Simulation summary

According to r²SCAN+rVV10, Cl/Cu(110) with 16.7 Cl atoms nm⁻² adsorbed on the originally clean surface (0.72 nm² cell) (remark: a rebuilt layer, which a real surface needn't reach) has a mean Bader charge on the unmodified surface, lifted Cu bonded to 3 added Cl of -0.01 e, a mean net Bader charge after modification, lifted surface Cu atoms bonded to 3 added Cl atoms of 0.64 e, an average length of the intact Cu–Cu back bonds before surface modification, for a lifted surface Cu that binds 3 added Cl of 2.458 Å and an average length of the intact Cu–Cu back bonds after surface modification, for a lifted surface Cu bonded to 3 added Cl of 2.643 Å.

According to PBE0-D4//rev-vdW-DF2, Si2I6 as a crystalline solid (molecular crystal, space group Pnma, 4 formula units per primitive cell) (remark: the same calculation in rev-vdW-DF2 missed its lab check on differences between like compounds; melting and decomposition are ignored) has a base-10 logarithm of the vapor pressure in Pa at 25 °C of -7.5, a base-10 logarithm of the vapor pressure in Pa at 150 °C of -0.9, a base-10 logarithm of the vapor pressure in Pa at 200 °C of 0.8, a base-10 logarithm of the vapor pressure in Pa at 250 °C of 2.1 and a sublimation temperature at 1 Torr vapor pressure of 524 K.

According to r²SCAN+rVV10, the reaction Ru(EtCp)2 → C14H17Ru* + H* (by C-H scission; Ru(EtCp)2 = bis(ethylcyclopentadienyl)ruthenium) at a full inhibitor layer of butanethiol (bound by BuSH → C4H9S* + ½ H2; 6.1 per nm²), less one molecule per cell, on clean (0001) surface of cobalt (1.47 nm² cell) (remark: an unconfirmed saddle) has a transition-state C–H distance (reacting atoms) of 1.73 Å, a transition-state H–Co distance (reacting atoms) of 1.57 Å and a transition-state C–Co distance (reacting atoms) of 2.18 Å.

At the r²SCAN+rVV10 level, atomic H adsorbed on TiN(111), with a full layer of O in the places of the next N, and H on one O in three (coverage 1.08 per nm²) (remark: not checked against measurements; an idealized termination; at best metastable, as a reacted form is lower in r2SCAN+rVV10) shows an adsorption energy, negative when adsorption is favourable of -1.80 eV and an E_ads (vs. ½ H2) of 0.53 eV.

At the r²SCAN with spin–orbit coupling level, LuOs2 in P63/mmc (r2SCAN structure) shows a specific Sharvin conductance, (0001) plane of 0.751 ×10¹⁵ S/m², a specific Sharvin conductance, (10-10) plane of 0.422 ×10¹⁵ S/m², a specific Sharvin conductance, (11-20) plane of 0.427 ×10¹⁵ S/m² and a specific Sharvin conductance, (10-11) plane of 0.561 ×10¹⁵ S/m².

According to r²SCAN+rVV10, a w-GaN(0001) capacitor (Pd(111) electrodes, shorted, V = 0) (8 cation planes thick, fcc Pd strained to fit the film, abrupt single-domain model, planes counted from the interface that the polarization points away from) (remark: not checked against measurements) has an average Bader charge of the cations in cation plane 7 of 1.61 e and an average Bader charge of the cations in cation plane 8 of 1.40 e.

At the r²SCAN+rVV10 level, a short-circuited RuAl/BaTiO3/RuAl (001) heterostructure with Ru-terminated RuAl and with BaTiO3 in the tetragonal P4mm phase (16 cation planes thick, ending in TiO2 below and BaO above, CsCl-type RuAl strained to fit the film, abrupt single-domain model, polarized toward the top interface, planes counted from the interface that the polarization points away from) (remark: not checked against measurements; the electrode is strained by up to 5.9%) shows a local cation–anion polar displacement normal to the interface at cation plane 7 of 0.09 Å, a local cation–anion polar displacement normal to the interface at cation plane 8 of 0.07 Å, a local cation–anion polar displacement normal to the interface at cation plane 9 of 0.09 Å, a local cation–anion polar displacement normal to the interface at cation plane 10 of 0.07 Å, a local cation–anion polar displacement normal to the interface at cation plane 11 of 0.09 Å and a local cation–anion polar displacement normal to the interface at cation plane 12 of 0.07 Å.

At the ωB97M-V//ωB97X-D3(BJ) level, gas-phase fragmentation of the AlH2Cl⁻ anion to Cl⁻ and neutral AlH2 (remark: not checked against measurements) shows an energy of dissociation at 0 K of 2.12 eV.